{"compound": "Sm(HCO2)3", "space_group": "R3m", "method": "DFT-r2SCAN", "electron mass (in the ab plane) [m_e]": 1.2, "electron mass (along c) [m_e]": 1.6}
{"compound": "SnMnCu2SeS3", "space_group": "Cm", "method": "DFT-r2SCAN", "electron mass (at 19° from c) [m_e]": 0.19, "electron mass (across that direction) [m_e]": 0.23}
{"compound": "Rb2AsCl5", "space_group": "I4mm", "method": "r2SCAN+rVV10", "electron mass (in the ab plane) [m_e]": 1.1, "electron mass (along c) [m_e]": 1.1}
{"compound": "PuIn2LiBr6", "space_group": "R-3", "method": "r2SCAN+rVV10", "electron mass (in the ab plane) [m_e]": 16, "electron mass (along c) [m_e]": 22}
{"compound": "CuMg30CrO32", "space_group": "P4/mmm", "method": "r2SCAN+U", "electron mass (in the ab plane) [m_e]": 29}
{"compound": "TiK2I4Cl2", "space_group": "C2/m", "method": "r2SCAN+rVV10", "electron mass (along b) [m_e]": 1.2, "electron mass (along c) [m_e]": 1.6}
{"compound": "Dy2Te5O13", "space_group": "P-1", "method": "r2SCAN+rVV10", "electron mass (at 13° from [01−1]) [m_e]": 0.88, "electron mass (at 21° from [110]) [m_e]": 1.5, "electron mass (at 21° from [1−1−1]) [m_e]": 2.1}
{"compound": "Ti2Y2O7", "space_group": "P2_1", "method": "DFT-r2SCAN", "electron mass (along a) [m_e]": 2.0, "electron mass (along b) [m_e]": 3.6}
{"compound": "Na2MnSe2", "space_group": "Ibam", "method": "r2SCAN+rVV10", "electron mass (along a) [m_e]": 0.38, "electron mass (along c) [m_e]": 0.56, "electron mass (along b) [m_e]": 0.83}
{"compound": "Cu6Y2Ba4O13", "space_group": "Fmmm", "method": "DFT-r2SCAN", "electron mass (along a) [m_e]": 0.66, "electron mass (along b) [m_e]": 0.81, "electron mass (along c) [m_e]": 8.2}
{"compound": "Li3AmO4", "space_group": "I4/mmm", "method": "DFT-r2SCAN", "electron mass (in the ab plane) [m_e]": 4.2}
{"compound": "HgGd2O4", "space_group": "C2/m", "method": "DFT-r2SCAN", "electron mass (at 17° from a) [m_e]": 0.81, "electron mass (along b) [m_e]": 1.3, "electron mass (at 17° from the normal to the ab plane) [m_e]": 3.2}
{"compound": "Ag2CeBaCl8", "space_group": "P-1", "method": "r2SCAN+rVV10", "electron mass (along a) [m_e]": 8.3}
{"compound": "Co2BaSi2O7", "space_group": "C2/c", "method": "r2SCAN+U", "electron mass (at 5° from [10−1]) [m_e]": 28}
{"compound": "U2PaNa3N6", "space_group": "C2/m", "method": "DFT-r2SCAN", "electron mass (along b) [m_e]": 4.3, "electron mass (along a) [m_e]": 4.5, "electron mass (normal to the ab plane) [m_e]": 49}
{"compound": "V4Zn3CaO12", "space_group": "P-1", "method": "r2SCAN+U", "electron mass (at 26° from the normal to the ab plane) [m_e]": 2.6, "electron mass (at 18° from [1−1−1]) [m_e]": 3.4, "electron mass (at 11° from [11−1]) [m_e]": 7.5}